First-principles data

PET-MAD-S 1.6 (machine-learned potential) gives Ca3Au2Zn2Sb4 (space group P-3m1, #164) (-1.2% biaxial strain in the (0001) plane) a strain energy E_s of 3.266 meV per atom and a mean biaxial stress (tension positive) of -1.702 GPa.
PET-OMat-S+D3(BJ) (machine-learned potential) gives Ag3CuTl4Te8 (space group P-4) a single-crystal elastic constant C44 of 16.40 GPa, a Poisson's ratio (Voigt–Reuss–Hill average) of 0.371, a polycrystalline longitudinal sound velocity of 2.807 km/s, a polycrystalline shear wave velocity of 1.269 km/s and a Θ_D (elastic) of 132.0 K.
DFT (PBEsol) predicts that Ti4CrMoFe2 (space group P4/mmm, #123) has a formation energy of -0.20 eV/atom.
DFT (PBEsol) predicts that Ca3W2N6 (space group I4/mmm, #139) (+2% biaxial strain in the (001) plane) has a density of states within about 0.4 eV of the Fermi energy of 0.090 states/eV per atom, a strain energy E_s of 11.31 meV per atom and a mean biaxial stress (tension positive) of 6.912 GPa.